First-principles data

## F-adsorbed Ge(100) (θ = 1.6 F/nm², clean starting surface: p(2×2), buckled dimers), surface unit cell of 1.28 nm²
r2SCAN+rVV10 results
nbb,broken per simulation cell: 0.0

## Si(111)(2×2) + 7.8 H/nm², adsorbed on the bare adatom–rest-atom surface, surface unit cell of 1.53 nm²
r2SCAN+rVV10 results
remark: a rebuilt layer, which a real surface needn't reach
nbb,broken per simulation cell: 10